Ta$_{4}$V$_{2}$N$_{3}$ (space group C2/m) was studied in DFT-PBEsol, where its V/N equals 12 Å^3/atom.
Within DFT-PBE, beryllium diboride (space group P6$_{3}$/mmc) is found to have a bulk modulus of 221 GPa. Measurements on BeB2 (phase not stated) find a bulk modulus of 163 GPa (ceramic, contains small amount of Be2B, density 2.25 g/cm3).